Calculated properties

Task: estimate the HSE result for MnSnWO₆ (space group P3̄1c, no. 163).
Answer: calculated band gap 2.86 eV

Q: What does r²SCAN give for Sc₂RuPtGa₄ (space group Amm2, no. 38)?
A: The electrons per atom (filled shells, Sc 3d) is 1.7, the band centre from the Fermi level (filled shells, Sc 3d) is -2.10 eV, the electrons per atom (filled shells, Ru 4d) is 7.5, the band centre from the Fermi level (filled shells, Ru 4d) is -2.02 eV, the electrons per atom (filled shells, Pt 5d) is 8.9 and the band centre from the Fermi level (filled shells, Pt 5d) is -3.98 eV.

Q: What does HSE give for Bi₂CdO₄ (space group I4₁/amd, no. 141)?
A: The calculated band gap is 4.07 eV.

Q: What does r²SCAN give for BiCd(BF₄)F₆ (space group P2₁/c, no. 14)?
A: The electron density of states mass is 0.94 m_e, the effective density of conduction states at 300 K is 2.3e+19 per cm³, the distance to the next conduction band is 0.55 eV, the hole mass is 29 m_e, the hole density of states mass is 17 m_e and the effective density of valence states at 300 K is 1.8e+21 per cm³.

Q: What does r²SCAN+U give for KTlNpCl₆ (space group P3̄1c, no. 163)?
A: The magnetisation is 0.11 T.

Q: What does r²SCAN+rVV10 give for K₂Ta₃Cl₉ (space group C2/m, no. 12)?
A: The electron density of states mass is 3.1 m_e, the effective density of conduction states at 300 K is 1.3e+20 per cm³, the distance to the next conduction band is 0.00 eV, the hole mass is 7.1 m_e, the hole density of states mass is 5.8 m_e and the effective density of valence states at 300 K is 3.5e+20 per cm³.

Task: estimate the r²SCAN result for Hf₃Ti₂Rh₃ (space group Immm, no. 71).
Answer: mean Bader charge (Hf) 1.27 e, mean Bader charge (Ti) 0.75 e and mean Bader charge (Rh) -1.77 e

Q: What does r²SCAN give for Y3SiO (space group Pnma)?
A: The field gradient Vzz (Si) is -1.82 ×10²¹ V/m², the field gradient's asymmetry (Si) is 0.88, the field gradient Vzz (O) is 1.78 ×10²¹ V/m², the field gradient's asymmetry (O) is 0.64, the quadrupole coupling size (O) is 1.10 MHz and the highest NQR line (O) is 0.310 MHz.

Task: estimate the HSE result for Fr₂RbFeF₆ (space group Fm3̄m, no. 225).
Answer: calculated least direct gap 6.38 eV and calculated band gap with spin-orbit coupling 5.26 eV

Q: What does r²SCAN give for Ti₃CrGa₂C₂ (space group P3m1, no. 156)?
A: The electrons per atom (filled shells, Ga 4p) is 2.3, the band centre from the Fermi level (filled shells, Ga 4p) is -2.81 eV, the electrons per atom (filled shells, C 2p) is 3.3 and the band centre from the Fermi level (filled shells, C 2p) is -3.85 eV.

Q: What does r²SCAN give for CaY2HfO6 (space group R3)?
A: The electron mass (in the ab plane) is 0.68 m_e and the electron mass (along c) is 0.51 m_e.

Task: estimate the r²SCAN result for Sc₂Ti₂O₅S₂ (space group I4/mmm, no. 139).
Answer: bulk modulus 156 GPa

Q: What does r²SCAN give for Ge₇Si₉ (space group P1, no. 1)?
A: The mean Bader basin volume (Ge) is 22.8 Å³ and the mean Bader basin volume (Si) is 20.0 Å³.

Task: estimate the r²SCAN result for Mg₄SnSi (space group R3̄m, no. 166).
Answer: formation energy -0.21 eV/atom

Task: estimate the r²SCAN result for Ti2NiPd9 (space group P4/mmm).
Answer: bulk modulus 185 GPa

Q: What does r²SCAN give for Zr₂SnSb₂ (space group P4/mbm, no. 127)?
A: The electrons per atom (filled shells, Zr 4d) is 3.2, the band centre from the Fermi level (filled shells, Zr 4d) is -2.25 eV, the electrons per atom (filled shells, Sn 5s) is 1.5, the band centre from the Fermi level (filled shells, Sn 5s) is -7.34 eV, the electrons per atom (filled shells, Sn 5p) is 2.5 and the band centre from the Fermi level (filled shells, Sn 5p) is -2.60 eV.

Task: estimate the r²SCAN result for NiRhPd₄ (space group C2/m, no. 12).
Answer: magnetic moment 0.59 μB/atom

Q: What does r²SCAN give for K₃HgZn₂F₉ (space group P3̄m1, no. 164)?
A: The mean Bader charge (K) is 0.91 e, the mean Bader charge (Hg) is 1.31 e, the mean Bader charge (Zn) is 1.52 e and the mean Bader charge (F) is -0.79 e.

Task: estimate the r²SCAN result for Ru₄ZnSi₃ (space group P4/mmm, no. 123).
Answer: width of hyperbolic range 0.00 eV and mean interband ε2 from 800 to 2500 nm 10

Task: estimate the r²SCAN result for ZrTiCSe (space group P3̄m1, no. 164).
Answer: bulk modulus 163 GPa

Task: estimate the r²SCAN result for Rh₂Zn₆Ga (space group C2/m, no. 12).
Answer: electrons per atom (filled shells, Rh 4d) 8.7, band centre from the Fermi level (filled shells, Rh 4d) -2.60 eV, electrons per atom (filled shells, Zn 3d) 10, band centre from the Fermi level (filled shells, Zn 3d) -7.78 eV, electrons per atom (filled shells, Ga 4s) 1.4 and band centre from the Fermi level (filled shells, Ga 4s) -7.47 eV

Task: estimate the r²SCAN result for CaTiN₂ (space group Pna2₁, no. 33).
Answer: bulk modulus 117 GPa

Task: estimate the r²SCAN result for Sc₈CN₃ (space group R3̄m, no. 166) (remark: metallic, and in good metals electrons carry most of the heat).
Answer: electronic thermal conductivity by Wiedemann Franz at 300 K 28 W/(m K), bulk over shear modulus 1.68, longitudinal sound speed 7.23 km/s, transverse sound speed 4.16 km/s, mean sound speed 4.62 km/s, Debye temperature 543 K and minimum lattice thermal conductivity 1.3 W/(m K)

Q: What does r²SCAN give for CaYIn (space group P63/mmc)?
A: The electrons per atom (filled shells, Y 4d) is 2.1, the band centre from the Fermi level (filled shells, Y 4d) is -1.46 eV, the electrons per atom (filled shells, In 5s) is 1.3, the band centre from the Fermi level (filled shells, In 5s) is -5.56 eV, the electrons per atom (filled shells, In 5p) is 3.1 and the band centre from the Fermi level (filled shells, In 5p) is -1.47 eV.